DFT results

With DFT-HSE06, we obtain for tetragonal Ti6CoAg (I4/mmm) an E_form of 0.08 eV per atom.

With SevenNet-l3i5 (machine-learned potential), we obtain for LaAuCu2 (R3m) an E_form of -0.35 eV per atom.

With DFT-r2SCAN, we obtain for rhombohedral Ta3Nb4C2N5 (R3m) an E_form of -1.02 eV per atom.

Calculations on orthorhombic SnGeO3 (Cmcm) with MACE-MPA-0 (machine-learned potential) yield an E_form of -1.51 eV per atom.

Calculations on tetragonal ErIrSi3 (I4mm) with DFT-PBEsol yield an E_form of -0.84 eV per atom.

With DFT (LDA), we obtain for tetragonal BaLi2GeS4 (P-421m) (remark: doubtful: it includes the strain energy of another functional's geometry) an E_form of -1.08 eV per atom.

Calculations on Ni2InSn3 (Pn-3m) with AM05 (remark: doubtful: it includes the strain energy of another functional's geometry) yield an E_form of -0.24 eV per atom.

Calculations on tetragonal Sr4MgS5 (I4/mmm) with DFT-PBEsol yield an E_form of -1.97 eV per atom.

With PET-OMat-S (machine-learned potential), we obtain for rhombohedral V2Se3 (R-3) an E_form of -0.68 eV per atom.

With MACE-MPA-0 (machine-learned potential), we obtain for L12 TaIr3 an E_form of -0.68 eV per atom.

With DFT-HSE06, we obtain for FeB-type hafnium monosilicide (remark: doubtful: it includes the strain energy of another functional's geometry) an E_form of -0.89 eV per atom. When HfSi (Pnma) is measured, the formation enthalpy is -0.737 eV/atom (298 K).

Calculations on orthorhombic In2AlSb3 (Cmmm) with DFT-r2SCAN yield an E_form of 0.00 eV per atom.

Calculations on Hf2Nb3AlN6 (Amm2) with DFT-HSE06 yield an E_form of -1.23 eV per atom.

Calculations on orthorhombic Gd2Cu2AlGa5 (Amm2) with DFT-HSE06 (remark: doubtful: it includes the strain energy of another functional's geometry) yield an E_form of -0.50 eV per atom.

Calculations on In4AlN3P2 (Cm) with PET-OMAD-S (machine-learned potential) yield an E_form of -0.18 eV per atom.

Calculations on monoclinic BiAsTe3 (P21/m) with optB88-vdW (remark: doubtful: it includes the strain energy of another functional's geometry) yield an E_form of -0.05 eV per atom.

With DFT (LDA), we obtain for rhombohedral Mg2Cd5S5Se2 (R3m) (remark: doubtful: it includes the strain energy of another functional's geometry) an E_form of -0.80 eV per atom.

Calculations on orthorhombic Na2CdBr4 (Cmmm) with DFT-HSE06 yield an E_form of -1.46 eV per atom.

Calculations on CdMg3Se4 (I-42m) with DFT-HSE06 yield an E_form of -1.25 eV per atom.

With BLYP, we obtain for trigonal Ti2Si2MoC5 (P3m1) (P3m1 ordering, 12% unlike pairs) (remark: doubtful: it includes the strain energy of another functional's geometry) an E_form of -0.12 eV per atom.

With optB86b-vdW, we obtain for monoclinic La3YAu4Pb4 (C2/m) (remark: doubtful: it includes the strain energy of another functional's geometry) an E_form of -0.65 eV per atom.

With OFR2, we obtain for tetragonal Y6Sc2CN (P4/mmm) an E_form of -0.40 eV per atom.

With PET-OMat-S (machine-learned potential), we obtain for cubic TiRuRhB (F-43m) an E_form of -0.33 eV per atom.

With r²SCAN+D3(BJ)-ATM, we obtain for BaOsF6 (R-3m) an E_form of -2.84 eV per atom.

With DFT (LDA), we obtain for rhombohedral Ga4AlBN6 (R3) (remark: doubtful: it includes the strain energy of another functional's geometry) an E_form of -0.87 eV per atom.

Calculations on orthorhombic MgSb2 (Cmce) with TM yield an E_form of -0.13 eV per atom.

With PET-OMat-S (machine-learned potential), we obtain for tetragonal Mo2Fe3Al (P4/mmm) an E_form of -0.06 eV per atom.

With RPA@r²SCAN, we obtain for cubic CaLi2Ga (Fm-3m) an E_form of -0.20 eV per atom.

Calculations on CrSO4 (C2/c) with DFT-PBEsol yield an E_form of -1.45 eV per atom.

Calculations on Ag3ZrSe4 (Pc) with DFT-HSE06 (remark: doubtful: it includes the strain energy of another functional's geometry) yield an E_form of -0.47 eV per atom.

With DFT-PBEsol, we obtain for orthorhombic Mg4NiRhCo2Sb4 (I222) an E_form of -0.34 eV per atom.

With LAK, we obtain for cubic Mg6SnO8 (Fm-3m) (remark: doubtful: it includes the strain energy of another functional's geometry) an E_form of -2.75 eV per atom.